r2SCAN+D3(BJ) run on Se1 Te3 W2 (Pm), Nb_W (site 2 of 4), 25% Nb finished: mean density of states in a window of roughly ±0.4 eV centred on EF = 0.307 states/eV per atom